{"formula": "HfRuSb", "sg": "F-43m", "case": "(110) surface, 13.2 Å film", "xc": "TM", "computed band gap [eV]": 0.00}
{"formula": "FeMn₄Ti₅", "sg": "P4/mmm", "xc": "r2SCAN meta-GGA", "remark": "doubtful", "computed band gap [eV]": 0.00}
{"formula": "IrV₂Ti", "sg": "Ama2", "case": "(110) slab, 7.8 Å film", "xc": "r2SCAN meta-GGA", "computed band gap [eV]": 0.00}
{"formula": "Heusler InNi₂Mg", "sg": "Fm3̄m", "case": "(110) slab, 4.3 Å film", "xc": "r2SCAN meta-GGA", "computed band gap [eV]": 0.00}
{"formula": "K₂HOBr", "sg": "P2₁/m", "case": "(100) slab, 12.6 Å film", "xc": "HSE06 hybrid DFT", "computed band gap [eV]": 4.76}
{"formula": "SrRuSn3", "sg": "I4mm", "xc": "HSE06 hybrid DFT", "computed band gap [eV]": 0.00}
{"formula": "CdCu₂GeSSe₃", "sg": "Cm", "case": "(010) slab, 4.0 Å film", "xc": "HSEsol", "computed band gap [eV]": 2.60}
{"formula": "TaNiO₄", "sg": "I4₁md", "case": "(110) slab, 7.0 Å film", "xc": "HSE06 hybrid DFT", "computed band gap [eV]": 1.84}
{"formula": "W2P3", "sg": "C2/m", "case": "(001) surface, 7.6 Å film", "xc": "HSE12s", "computed band gap [eV]": 0.00}
{"formula": "GaRuMg", "sg": "Amm2", "case": "(100) slab, 14.7 Å film", "xc": "DFT-LDA", "computed band gap [eV]": 0.00}
{"formula": "WGe2", "sg": "I4/mmm", "case": "(101) surface, 6.1 Å film", "xc": "HSEsol", "computed band gap [eV]": 0.00}
{"formula": "CuRu₄Nb₃", "sg": "I4/mmm", "case": "(100) slab, 6.6 Å film", "xc": "r2SCAN meta-GGA", "computed band gap [eV]": 0.00}